DFT results

Formula	Space group	Theory	Field-gradient asymmetry (Vxx − Vyy)/Vzz at the Ti nucleus	CQ(⁴⁹Ti) [MHz]
BaLaTi₂S₆	P6̄m2	r2SCAN+rVV10	0.00	29.11